Ca2Sn3PbTe6 [C2] by optB88-vdW (remark: doubtful) => effective mass of electrons 0.14 m₀
rhombohedral Hf2V3Pt [R-3m] by WC => electronic density of states near the Fermi level (within about 0.2 eV) 0.837 states/eV per atom
orthorhombic SnGeSi4 [Imm2], P = 0.5 GPa by r²SCAN => average volume per atom 22.6 Å³ per atom
Ni3In2Se2 [R-3m], at 4 GPa by r²SCAN (remark: without LO-TO splitting) => highest Γ-point phonon frequency 350 1/cm
rhombohedral Ga4P3Bi [R3m] by PET-OMAD-S (machine-learned potential) => average volume per atom 22.5 Å³ per atom
tetragonal BaMn2Bi2 [I4/mmm], P = 0.5 GPa by r²SCAN => calculated energy band gap 0.47 eV
orthorhombic gallium orthovanadate [Cmcm] by r²SCAN => directional harmonic mean hole mass ⟨1/m_h*⟩⁻¹ 1.797 m₀, VRH shear modulus G 63.09 GPa, VRH Young's modulus 159.3 GPa, maximum phonon frequency at Γ (simulation cell) 970.5 1/cm, ν_VRH 0.263, longitudinal acoustic velocity (polycrystalline average) 6.649 km/s
ScZrNi2 [P4/mmm], on the lattice of ScZrRu2 by LDA => electronic density of states near the Fermi level (within about 0.2 eV) 0.980 states/eV per atom, Fermi velocity averaged over the Fermi surface 3.777 10⁵ m/s